| Compound | Space group | Method | Remark | Result |
|---|---|---|---|---|
| rhombohedral Ga₅AlSb₆ | R3 | r²SCAN | - | atomic volume 28.9 Å³/atom |
| tetragonal AuPd | I4₁/amd | r2SCAN+D3(BJ)-ATM | doubtful: the average over energy may be far from the value at the Fermi level itself, and can even change the other way | DOS near EF (about ±0.2 eV) 0.534 states/eV per atom |